At the rev-vdW-DF2 level, the reaction Ru(PhEt)(chd)* → Ru(PhEt)* + chd* on Ru(10-15) precovered with 5.9 CO per nm² (1.69 nm² cell, PhEt: ethylbenzene, chd: 1,3-cyclohexadiene) (remark: this method missed its lab check on clean surfaces' barriers; a bond is so stretched that an adsorbate may be little more than its pieces; an adsorbate's ring lies on the surface, and has nearly left its metal; the barrier may be far too high, as the path may not begin at the reactant's lowest pose; the barrier may be far too high, as the top wasn't joined to the reactant; no saddle, as the path falls straight to the products) shows an energy of the proposed path's top above the adsorbed reactant of 0.68 eV. According to rev-vdW-DF2, the reaction Mo(CO)2(NO)* → Mo(CO)2* + NO* on Mo(110) (remark: this method missed its lab check; the barrier may be far too high, as the path may not begin at the reactant's lowest pose; no saddle, as the path falls straight to the products) has an energy of the proposed path's top above the adsorbed reactant of 0.65 eV.